{"compound": "SiH3(NMe2) adsorbed on bare TiN(100)", "system": "coverage 0.86 per nm², intact", "method": "rev-vdW-DF2", "length of the shortest adsorbate-to-surface Si-N bond [Å]": 1.76}